DFT results

crystal	symmetry	theory	remark	energy of mixing ΔE_mix (reference states: ZrZn5 and TiZn5, both in space group Cmmm) [meV atom⁻¹]
Ti1 Zn10 Zr1	No. 12	rVV10	doubtful: it includes the strain energy of another functional's geometry	6.014